DFT-r2SCAN predicts that Si8Ge3C3Sn2 (P3m1) (+1% uniaxial strain along [0001]) has a mean density of states in a window of roughly ±0.4 eV centred on EF of 0.174 states/eV per atom, an E(ε) − E(0) of 1.269 meV/atom and a σ_uniaxial (tensile > 0) of 2.107 GPa.
SCAN gives Ti2VTa2C5 (R-3m) (+1.5% biaxial strain in the (0001) plane) (remark: doubtful: the k-mesh, or the interpolation on it, may be too coarse) a mean density of states in a window of roughly ±0.2 eV centred on EF of 0.349 states/eV per atom.
SevenNet-l3i5 (machine-learned potential) predicts that LiAgCl2 (R-3m, no. 166) (uniaxial strain ∥ [1-100]: +1.6%) has an average volume per atom of 20 A^3/atom.
PET-MAD-S 1.6 (machine-learned potential) predicts that HfSi5N8 (I-4, no. 82) (remark: without LO-TO splitting) has a highest-frequency Γ mode without LO–TO splitting of 986 cm^-1.
DFT-PBEsol gives K3Re2OBr10 (I4/mmm, no. 139) (uniaxial strain ∥ [001]: -1%) a mean lateral strain ε_lat of 0.418 %.
DFT-PBEsol predicts that Hf2Zr2CN3 (Imm2, no. 44) (+2% equibiaxial strain in (010), other strain components zero) has an average nearest-neighbor distance ⟨dNN⟩ of 2.269 angstrom, a smallest first-neighbour distance of carbon of 2.251 angstrom and a longest C bond length in the first coordination shell of 2.319 angstrom.
DFT-PBE gives a sheet of Ge2SSe (+1.2% in-plane biaxial strain) an average nearest-neighbor distance ⟨dNN⟩ of 2.469 angstrom, a thickness d from the bottommost to the topmost atom of 2.487 angstrom, a smallest first-neighbour distance of sulfur of 2.398 angstrom and a longest S bond length in the first coordination shell of 2.530 angstrom.
DFT-PBE predicts that Ta4WHfC6 (P3m1, no. 156) has an average volume per atom of 11 A^3/atom.
DFT-PBE gives Al4P3Sb (Amm2) a bulk modulus of 71 GPa.
DFT-PBEsol gives Pb2FeTaO6 (Fm-3m, no. 225) (uniaxial strain ∥ [111]: +1%) (remark: not the ground state) a net magnetization of 0.5 μB/atom.
DFT-PBEsol predicts that Ge3Si3N8 (C2, no. 5) (uniaxial strain ∥ [001]: +1.6%) (remark: without LO-TO splitting) has a highest-frequency Γ mode without LO–TO splitting of 904 cm^-1.
DFT-PBEsol predicts that Mg3ZnO4 (P4/mmm, no. 123) has a ΔEf of -2.5 eV per atom.